Computed values

[r2SCAN meta-GGA] Ru3IrNiAl5 (space group P4mm), Cu_Ni defect, substitution level 1/4: substitution energy = 0.53 eV
[HSE06 hybrid DFT] Zn5S3Te2 (space group R3m), P_S defect (site 3 of 3), substitution level 1/12 (remark: doubtful: it includes the strain energy of another functional's geometry): substitution energy = 1.87 eV
[HSE06 hybrid DFT] NaIrPb2O6 (space group R3), vanadium substituting for lead (site 1 of 2), substitution level 1/6 (remark: doubtful: it includes the strain energy of another functional's geometry): substitution energy = -5.13 eV
[DFT (PBEsol)] Sc4SiAsS2 (space group P2/m), Zn_Si defect, substitution level 1/4: substitution energy = 1.26 eV
[SevenNet-l3i5 (machine-learned potential)] InAlBP3 (space group P3m1), Ge_P defect (next to 1 B), substitution level 1/27: substitution energy = 1.62 eV
[DFT (PBEsol)] Tl2PbZrSe4 (space group C2/c), Hf_Zr defect, substitution level 1/4: substitution energy = 0.09 eV
[DFT (PBEsol)] Sc4AgZnGa2 (space group R-3m), Ta_Sc defect (8-fold site), substitution level 1/16: substitution energy = 1.61 eV
[DFT (PBEsol)] Y10In3Te3 (space group P-62m), Br_Te defect, substitution level 1/6: substitution energy = 0.93 eV
[r2SCAN meta-GGA] MgAuIn (space group F-43m), Sn_In defect, substitution level 1/16 (remark: doubtful): substitution energy = -0.10 eV
[DFT-LDA] PuOsB4 (space group Cmmm), Cu_Os defect, substitution level 1/4 (remark: not the ground state; doubtful: it includes the strain energy of another functional's geometry): substitution energy = 0.94 eV
[DFT (PBEsol)] ScNbPd14 (space group P4/mmm), Li_Pd defect (site 2 of 5), substitution level 1/28: substitution energy = -1.08 eV
[HSE06+D3(BJ)] Bi3SbSe3Te3 (space group Cm), As substituting for Bi (site 1 of 3), 1 in 12 (remark: doubtful: it includes the strain energy of another functional's geometry): substitution energy = 0.80 eV
[MACE-MPA-0 (machine-learned potential)] Ta3Nb5P8 (space group Cm), C_P defect (site 4 of 8), substitution level 1/16: substitution energy = 2.30 eV
[MACE-MPA-0 (machine-learned potential)] TiNi5Si (space group P4/mmm), Co_Ni defect (12-fold site), substitution level 1/20: substitution energy = 0.42 eV
[r2SCAN+SOC] Mg2ScPd2 (space group P-3m1), Ag_Mg defect, substitution level 1/12 (remark: doubtful: it includes the strain energy of another functional's geometry): substitution energy = 0.50 eV
[HSE06 hybrid DFT] Cu2HfS2Se (space group P-1), As_Se defect, substitution level 1/4 (remark: doubtful: it includes the strain energy of another functional's geometry): substitution energy = 1.67 eV
[HSE06+D3(BJ)] Ti3Se2 (space group I4/mmm), Cl substituting for Se, 1 in 10 (remark: doubtful: it includes the strain energy of another functional's geometry): substitution energy = 0.35 eV
[SCAN+rVV10] Cs2PoAt6 (space group Fm-3m), Te_Po defect, substitution level 1/4 (remark: doubtful: it includes the strain energy of another functional's geometry): substitution energy = 0.18 eV
[optB88-vdW] V4C2PS (space group P-6m2), N_C defect, substitution level 1/8 (remark: doubtful: it includes the strain energy of another functional's geometry): substitution energy = -0.99 eV
[DFT (PBEsol)] Rh5PdSe8 (space group F222), Te substituting for Se (next to 1 Pd and 3 Rh), 1 in 16: substitution energy = 0.16 eV
[SOGGA] ilmenite-type zinc metagermanate, Te_Ge defect, substitution level 1/8 (remark: doubtful: it includes the strain energy of another functional's geometry): substitution energy = 3.67 eV
[HSE06 hybrid DFT] In7P3As3Sb (space group Imm2), S substituting for P (site 2 of 3), 1 in 6 (remark: doubtful: it includes the strain energy of another functional's geometry): substitution energy = 0.28 eV
[MS-B86bl] Ag2HgGeTe4 (space group I-4), Pt_Ag defect (site 1 of 2), substitution level 1/8 (remark: doubtful: it includes the strain energy of another functional's geometry): substitution energy = 0.35 eV
[vdW-DF-C09] silicon disulfide (SiS2) (space group P21/c), Pd_Si defect, substitution level 1/12 (remark: doubtful: it includes the strain energy of another functional's geometry): substitution energy = 2.98 eV